At the SevenNet-0 (machine-learned potential) level, BiGe2SbSe4Te [Cm] shows a highest zone-centre vibration of the computed cell of 177.2 cm⁻¹. According to PBEsol, Li2Ga2Se3S [Cm] has a highest zone-centre vibration of the computed cell of 460.7 cm⁻¹ and an energy of mixing from LiGaS2 and LiGaSe2 in the R3m structure of 27.39 meV/atom. At the SevenNet-0 (machine-learned potential) level, Cu3ZnZr2 [P-3m1] shows a highest zone-centre vibration of the computed cell of 200.0 cm⁻¹ and an energy of mixing from CuZr and CuZn in the Pm-3m structure of -55.89 meV/atom. According to r2SCAN, ordered ScAs0.5P0.5 [P4/mmm] has a highest zone-centre vibration of the computed cell of 283.2 cm⁻¹ and an energy of mixing from ScAs and ScP in the Fm-3m structure of 10.91 meV/atom. At the PBE level, Al4La3O12Y [Im-3m] shows a highest zone-centre vibration of the computed cell of 735.9 cm⁻¹. According to MACE-MPA-0+D3(BJ) (machine-learned potential), ordered Cd0.25Hg0.75Br2 [Pmm2] has a highest zone-centre vibration of the computed cell of 180.2 cm⁻¹. According to PBEsol, spinel In2MgO4 has a highest zone-centre vibration of the computed cell of 578.2 cm⁻¹. According to MACE-MPA-0 (machine-learned potential), OPaS [F-43m] has a highest zone-centre vibration of the computed cell of 362.0 cm⁻¹. According to PET-OMat-S (machine-learned potential), CsRbMg2Br3I3 [P-6m2] has a highest zone-centre vibration of the computed cell of 286.2 cm⁻¹. According to RPBE, elpasolite AgCl6Cs2In has a highest zone-centre vibration of the computed cell of 247.0 cm⁻¹. According to MACE-MPA-0 (machine-learned potential), ZrTiO2 [P321] has a highest zone-centre vibration of the computed cell of 541.2 cm⁻¹ and an energy of mixing from TiO and ZrO in the P-62m structure of 28.98 meV/atom. According to SevenNet-0 (machine-learned potential), ordered Sn0.25Si0.75 [P-4m2] has a highest zone-centre vibration of the computed cell of 412.8 cm⁻¹ and an energy of mixing from Si and Sn in the Fd-3m structure of 104.2 meV/atom.